diffusion of the pair of substitutional Cl and a vacancy on Al sites along the Σ5 (210)[001] symmetric tilt grain boundary in L12 Al3Sc
functional: DFT-r2SCAN
remark: not checked against measurements
E_seg relative to the same defect in bulk Al3Sc (negative = bound): -2.43 eV